First-principles data

## SnPbGe4Si10 in Amm2
DFT-PBEsol results
energy of formation: 0.1 eV/atom